* wurtzite AlN [P6₃mc], hafnium-magnesium pair (Hf_Al–Mg_Al), charge +1, spin 1/2, about Cs symmetry, nucleus: Al with 4 N at 1.87 to 1.91 Å, 1.91 Å from the atom with the most spin: r2SCAN on HSE06 geometries (remark: the isotropic part lacks core polarization) isotropic ²⁷Al hyperfine coupling a -23.4 MHz, axial ²⁷Al hyperfine coupling b (A∥ = a + 2b) 0.75 MHz
* α-Al₂O₃ [R3̄c], aluminum-site vanadium, charge -1, spin 3/2, about C3 symmetry, nucleus: Al with 6 O at 1.84 to 2.01 Å, 2.78 Å from the atom with the most spin, mean of 3 alike: r2SCAN on HSE06 geometries (remark: the isotropic part lacks core polarization) isotropic ²⁷Al hyperfine coupling a 1.24 MHz, axial ²⁷Al hyperfine coupling b (A∥ = a + 2b) 0.82 MHz